formula  space group  system  method  remark  maximum spin magnetic moment on a single atom [μB]  experiment
VGaO3  #63  (010) surface plane, film thickness 6.0 Å  HSE06  not the ground state  1.626  -
UPS  #129  -  HSE06  -  1.829  ordered moment = 1.6 μB (ZrSiS type, for U)
Rb2MnHgCl6  #148  -  PBEsol  not the ground state  4.304  -
Mg2Sc2MnS6  -  thin film exposing the (110) face, ~10 Å thick, indexed on the ordered crystal's axes  r2SCAN  -  4.395  -